According to r²SCAN+rVV10, spinel ZnAl2Se4 has a calculated least direct gap of 2.14 eV. Experiment gives ZnAl2Se4 (I-4) a band gap of 3.5 eV (single crystal, 298 K). At the HSE06+D3 level, cubic InGa3Sb4 [P-43m] shows a calculated least direct gap of 0.72 eV, a calculated band gap with spin-orbit coupling of 0.46 eV, a density of 5.81 g/cm³ and an energy above competing phases of 16 meV/atom. When Ga0.75In0.25Sb (alloy, F-43m) is measured, the band gap is 0.5 eV (polycrystal, 300 K, electrical and optical).